| compound | space group | method | remark | energy of mixing ΔE_mix (reference states: ScZnRhO4 and InZnRhO4, both in space group Imma) [meV per atom] |
|---|---|---|---|---|
| InO8Rh2ScZn2 | C2/m | AM05 | doubtful: it includes the strain energy of another functional's geometry | 3.611 |